Calculated properties

In4Ga2Te3Se3 in P3m1, 8 GPa | LDA (VWN) | calculated band gap: 0.2 eV
Sr2Sn2Bi in Cmmm | DFT (PBEsol) | density of states within about 0.2 eV of the Fermi level: 0.369 states/eV per atom